Q: What does LDA give for C1 Ca1 F1 O3 Rb1 [P$\bar{6}$m2]?
A: The computed minimum direct energy gap is 4.132 eV.